DFT results

1. HgZn2Sb3 in P21/c: r²SCAN density ρ 7.07 g/cc, energy relative to competing phases 68 meV atom⁻¹, cohesive energy Ec 1.85 eV/atom
2. trifluoramine oxide in Cc, monoclinic: BSE on r2SCAN F K-edge XLD 10.09 Mb, redshift of the first fluorine K-edge peak from the conduction band onset by the Bethe-Salpeter equation 7.0 eV
3. ZnCd2LaP3 in Cmcm, orthorhombic, temperature: 300: PBEsol lattice thermal conductivity κl parallel to c at T = 300 K from Boltzmann transport calculations with the PBEsol functional 1.50 W/(m K)
4. Os3WSc2 in P63/mmc, hexagonal: anisotropic Eliashberg theory in r2SCAN Tc within anisotropic Migdal-Eliashberg theory at the r2SCAN level 7.3 K
5. BiAsO3 in P21/c: HSE06 calculated direct gap Eg^dir 4.23 eV, density ρ 6.76 g/cc, energy relative to competing phases -34 meV atom⁻¹
6. Ta6AuLi5Cs12O24 in Cm, monoclinic: r2SCANh total magnetic moment per atom 0.00 μB/atom
7. ZrSe2S in P21/m, monoclinic: HSE06 calculated direct gap Eg^dir 1.39 eV, calculated E_gap with SO coupling 1.24 eV
8. Zn4Ag8La in I4/mmm, tetragonal: r²SCAN cell volume per atom 17.7 Å^3/atom
9. IrRu3LaSb12 in R-3, rhombohedral: r²SCAN modulus of rigidity (G) 69 GPa, E-modulus 170 GPa
10. Os4Te3Se5 in P1: r2SCAN+rVV10, harmonic 1D u_rms(Te) at 298 K (r2SCAN+rVV10) 0.053 Å
11. Be2GeTe3 in R3m, rhombohedral: r2SCAN+rVV10 total magnetic moment per atom 0.00 μB/atom
12. bismuth germanate in I-43d, cubic: Boltzmann equation in r2SCAN relative coherence contribution to the lattice thermal conductivity at 300 K (BTE, r2SCAN) 22.00 %, κL anisotropy (max/min) at 300 K from the r²SCAN phonon BTE 1.00, lattice thermal conductivity along the least conductive direction at 300 K (r2SCAN) 1.90 W/(m K), average phonon linewidth-to-frequency ratio at 300 K from the Boltzmann transport equation with r2SCAN 2.85 %, κl,avg (300 K, phonon BTE, r2SCAN) 1.93 W/(m K); vs observed: thermal conductivity 2.59 W/(m K) (eulytine, single crystal, 300 K)
13. BeMgS2 in I-42d, tetragonal, (102) facet: r²SCAN surface formation energy 0.63 J/m²
14. IrRhAg2S4 in P-3m1, trigonal: HSE06 calculated direct gap Eg^dir 2.07 eV, density ρ 6.80 g/cc, energy relative to competing phases 1 meV atom⁻¹
15. RhNi2Mn3 in P-3m1, trigonal, (10-12) facet: r²SCAN surface formation energy 2.16 J/m²
16. CdGe7P2 in I-4m2, tetragonal: r2SCAN+rVV10 density ρ 5.02 g/cc, energy relative to competing phases 41 meV atom⁻¹, cohesive energy Ec 3.71 eV/atom, total density of states (TDOS) at EF 0.05 per eV per atom
17. AlHg4Tl2Br3Cl6 in P-1, triclinic: HSEsol cell volume per atom 33.6 Å^3/atom
18. Ir5Al3 in P4/mmm, (103) surface: r²SCAN surface formation energy 2.13 J/m²
19. CAsOF7 in P-1: HSE06 calculated band-gap energy 7.44 eV
20. Pb2AlTaO6 in Fm-3m: r²SCAN total magnetic moment per atom 0.00 μB/atom
21. Fe5CoB2 in Amm2: r²SCAN modulus of rigidity (G) 126 GPa, E-modulus 315 GPa
22. Mn3NbO8 in C2/m: HSE06 calculated direct gap Eg^dir 1.73 eV, density ρ 5.28 g/cc, energy relative to competing phases 39 meV atom⁻¹
23. Ni2ThSi2 in I4/mmm, tetragonal, (103) facet, nonmagnetic calculation: r²SCAN electron work function 3.93 eV
24. Rh2GaScO6 in R3, rhombohedral: r²SCAN ΔEf -1.86 eV/atom